formula  case  theory  remark  most stable charge state over the full Si bandgap [e]
regular Si atom (as a self-trapping site) near the interface of HfO2/SiO2 on Si(110)  0.9 Å into the amorphous SiO2 from interface 2, the first interface of SiO2 with HfO2, at a site bonded to 4 O  TASK  one site in one model; shallow levels aren't counted  0.00
B on Si's site near the interface of SiO2 on Si(001) (model 3)  within a-SiO2, 1.5 Å beyond interface 2, first shell of 4 O  HSE06  one site in one model; shallow levels aren't counted  -1